When the (10-10) surface of WPt5 [R32] (6.9 Å film) is calculated with DFT (r2SCAN), the density of states within about 0.2 eV of the Fermi level is 0.779 states/eV per atom.